crystal; space group; method; result
Y2(CO3)2(C2O4)·2H2O; Cmcm; r2SCAN+rVV10; calculated smallest valence-to-conduction band separation at the same k-point 4.04 eV
K2PdBr5; I4mm; HSE; calculated smallest valence-to-conduction band separation at the same k-point 1.28 eV
calcium tetrafluoroberyllate; I41/amd; HSE; "calculated smallest valence-to-conduction band separation at the same k-point 10.37 eV; calculated energy gap including spin-orbit interaction 10.37 eV"
SrLa2F8; Cm; HSE; "calculated smallest valence-to-conduction band separation at the same k-point 9.03 eV; calculated energy gap including spin-orbit interaction 8.93 eV"